## monoclinic BaCaZn4O6 (barium calcium zinc oxide) (C2/m)
vdW-DF2 results
remark: doubtful: it includes the strain energy of another functional's geometry
energy of mixing from BaZn2O3 and CaZn2O3 in the Immm structure: 32.25 meV/atom